DFT results

* SOCl2 (P2_1/m, #11): HSE03 calculated band gap 4.34 eV
* CaS3 (Aea2), -2.25% biaxial strain in the (001) plane, other dimensions held: GAM calculated band gap 1.46 eV
* CsRbBi2S4 (C2, #5), +1.2% shear strain between [100] and [010]: RS-DDH calculated band gap 3.18 eV
* NaAlSnTeSe3 (P1, #1): hybrid DFT (HSE06) calculated band gap 2.71 eV
* LuScTa2O8 (C2, #5): DFT-LDA calculated band gap 3.75 eV
* Sr2Li2CoO2S2 (I4/mmm, #139), +1.5% uniaxial strain along [001]: DFT (PBEsol) calculated band gap 0.00 eV
* MgZrN2 (I4_1/amd, #141), -3% biaxial strain in the (001) plane, other dimensions held: MS-PBEl calculated band gap 0.81 eV
* In2AlAs3 (P3m1, #156), on the lattice of In2AlSb3: hybrid DFT (HSE06) calculated band gap 0.00 eV
* Ba2AgCuSb2 (P-6m2, #187): DFT (r2SCAN) calculated band gap 0.18 eV
* CrAu4 (C2/m, #12): PBEsol+SOC calculated band gap 0.00 eV
* InGa2BSb3P (Cm, #8), -1% biaxial strain in the (010) plane: CAM-B3LYP calculated band gap 2.18 eV
* HfTi4Se10 (P-3m1): N12 calculated band gap 0.00 eV